Compound & Symmetry & System & Functional & Result \\
\hline
TlBa$_{2}$PCl$_{2}$ & #187 & under uniaxial strain of -0.75% in the [1$\bar{1}$00] direction & PBEsol & lowest zone-centre optic mode frequency (negative when imaginary) 26.11 cm⁻¹ \\
Sn$_{2}$NiPdLa$_{2}$ & #187 & - & HSE06 & lowest zone-centre optic mode frequency (negative when imaginary) 38.83 cm⁻¹ \\
carbon disulfide (CS$_{2}$) & #136 & external pressure of 2 GPa & r2SCAN+rVV10 & lowest zone-centre optic mode frequency (negative when imaginary) 81.55 cm⁻¹ \\
PuCaO$_{4}$ & #166 & - & PBEsol & lowest zone-centre optic mode frequency (negative when imaginary) 166.8 cm⁻¹ \\
Cu4SnSb & P4mm & - & HSE06 & lowest zone-centre optic mode frequency (negative when imaginary) 73.95 cm⁻¹ \\
La$_{2}$GeBr$_{2}$ & #164 & - & r2SCAN+D3(BJ) & lowest zone-centre optic mode frequency (negative when imaginary) 66.60 cm⁻¹ \\
InAg$_{4}$Ba$_{2}$Si$_{3}$ & #115 & - & PBEsol & lowest zone-centre optic mode frequency (negative when imaginary) 53.06 cm⁻¹ \\
BaPbCl & R-3m & - & SevenNet-0+D3(BJ) (machine-learned potential) & lowest zone-centre optic mode frequency (negative when imaginary) 43.83 cm⁻¹ \\
TaCl$_{3}$Br & #12 & - & SevenNet-0+D3(BJ) (machine-learned potential) & lowest zone-centre optic mode frequency (negative when imaginary) 33.69 cm⁻¹ \\
CoSc$_{5}$ & #12 & - & PET-OMat-S (machine-learned potential) & lowest zone-centre optic mode frequency (negative when imaginary) 101.3 cm⁻¹ \\
C$_{12}$H$_{4}$F$_{4}$At$_{2}$O$_{2}$ & #2 & - & PET-MAD-S 1.6+D3(BJ) (machine-learned potential) & lowest zone-centre optic mode frequency (negative when imaginary) 30.21 cm⁻¹ \\
Cu$_{3}$Ag$_{4}$Ni & #12 & - & SevenNet-0 (machine-learned potential) & lowest zone-centre optic mode frequency (negative when imaginary) 11.46 cm⁻¹ \\
Pd$_{4}$Zr$_{2}$HfGe$_{2}$Si$_{2}$ & #71 & - & PBEsol & lowest zone-centre optic mode frequency (negative when imaginary) 67.64 cm⁻¹ \\
ordered Mg$_{0.25}$Zn$_{0.75}$Se & #115 & - & PBEsol & lowest zone-centre optic mode frequency (negative when imaginary) 56.79 cm⁻¹; mean clamped-ion dielectric constant 6.654; polarization-averaged long-wavelength refractive index 2.580 \\
TiZnCu$_{2}$S$_{2}$Se$_{2}$ & #1 & - & PET-OMat-S (machine-learned potential) & lowest zone-centre optic mode frequency (negative when imaginary) 62.14 cm⁻¹ \\
delafossite copper indium oxide & #166 & - & PBEsol & lowest zone-centre optic mode frequency (negative when imaginary) 123.5 cm⁻¹ \\